Within HSE06+BSE, CsBeBrCl$_2$ (space group Cc, monoclinic) (+2.4% uniaxial strain along [100], other dimensions held) is found to have an E$_b$ (lowest direct exciton) of 0.905 eV, an optical gap (lowest bright exciton) of 5.504 eV and a n at 589 nm including e–h interaction of 1.762. cubic Cs2NaRhF6 (space group Fm-3m, cubic) (+4.5% biaxial strain in the (001) plane, other dimensions held) was studied in HSE06, where its theoretical E$_g$ (direct) equals 4.322 eV. BeO (space group P63/m) was studied in LDA (VWN), where its theoretical E$_g$ (direct) equals 6.360 eV. Experiment gives BeO (P63mc) a band gap of 10.5 eV (300 K, average over anisotropy). Within PET-OMat-S (machine-learned potential), SrAgBi (space group I4$_1$md, tetragonal) is found to have a wavenumber of the lowest-lying optical phonon at the Brillouin zone centre (negative if imaginary) of 26.11 cm⁻¹. Within r2SCAN, Ba$_2$SrAu (space group Amm2, orthorhombic) is found to have a density of 4.824 g/cm3, a mean nearest-neighbor separation of 3.363 Å, a unit-cell parameter a of 4.345 Å, a b lattice parameter of 4.941 Å, a c-axis length of 17.93 Å and a Sr-site bond length averaged over the 2 nearest neighbours of 3.322 Å. Within SevenNet-l3i5 (machine-learned potential), Sc6N3S2O (space group C2/m) (remark: without LO-TO splitting) is found to have a top zone-centre optical mode of 482 cm⁻¹. CaCuAgIn (space group F-43m, cubic) was studied in r2SCAN, where its N(E) within ~0.2 eV of E$_F$ equals 0.426 states/eV per atom and its mean carrier speed at the Fermi energy equals 8.109 10⁵ m/s. In$_2$Al$_4$N$_3$P$_3$ (space group Cm, monoclinic) was studied in TPSS, where its theoretical band gap E$_g$ equals 0.31 eV. Within r2SCAN, Li2ZnSiSe2S2 (space group C2) is found to have an electron effective mass of 0.50 m0. Within HSE06, PbZn$_3$Se$_3$Te (space group Pmm2, orthorhombic) is found to have a volume of 28.2 Å³/atom. SiCN$_2$ (space group Pmn2$_1$, orthorhombic) (+2% biaxial strain in the (001) plane) was studied in optB88-vdW, where its volume equals 9.3 Å³/atom. Hf5Au (space group Cmmm) was studied in PBEsol (remark: without LO-TO splitting), where its top zone-centre optical mode equals 150 cm⁻¹.